{"formula": "oxygen-vacancy–nitrogen complex near the interface of an amorphous Al2O3 film on amorphous InGa3Zn2O8", "case": "d_int = 0.8 Å (in a-InGa3Zn2O8, from interface #2)", "xc": "HISS", "remark": "one site in one model; shallow levels aren't counted; the passivant doesn't stay bonded at the defect; includes a wider rearrangement of the stack; a more oxidized form may be more stable", "stable charge state at the VBM of amorphous InGa3Zn2O8 [e]": 5}